DFT-PBEsol gives PbNb6TaZr2 (Pmma) a shear modulus of 31 GPa and a Young's modulus of 87 GPa.
DFT-r2SCAN gives Sc3Mg2BiS8 (R-3m) a shear modulus of 28 GPa and a Young's modulus of 75 GPa.
r2SCANh gives SnIn7Ni4O16 (P2/m) a density of 6.76 g/cm³ and an energy above competing phases of 64 meV/atom.
DFT-r2SCAN gives Ru4ScB4 (I41/acd) a bulk modulus of 265 GPa.